Simulation summary

Compound  Symmetry  System  Theory  Result
Cd4HgS4Te  Imm2  (001) in-plane biaxial strain of +2%  DFT-LDA  energy relative to the unstrained cell 3.051 meV/atom; mean in-plane stress, positive in tension 0.925 GPa
Hf3Se2  I4/mmm  +1% strain applied along the [110] axis  rVV10  density of states within about 0.2 eV of the Fermi level 0.339 states/eV per atom; energy relative to the unstrained cell 1.631 meV/atom; uniaxial stress, positive in tension 2.198 GPa